Computed values

Formula; Space group; Method; Net moment [μB per atom]
HfCaK2Se4; #10; r2SCAN+rVV10; 0.0
ScCrN2; Fmmm; r2SCAN+rVV10; 0.0
ThPdAl; P-62m; r2SCAN meta-GGA; 0.0
As2Se3; C2; rev-vdW-DF2; 0.0
Te; #63; DFT (PBE); 0.0
CoFeTi2; #225; r2SCAN meta-GGA; 0.2
SnMgCa2S4; #123; vdW-DF-cx; 0.0
ZnGd2Sb4; #115; r2SCAN+rVV10; 0.0
NiSeO4; #63; r2SCAN meta-GGA; 0.0
Ag3RbBr4; #31; r2SCAN meta-GGA; 0.0
SnBr2; #58; r2SCAN+rVV10; 0.0
RuMnP; #62; r2SCAN meta-GGA; 0.0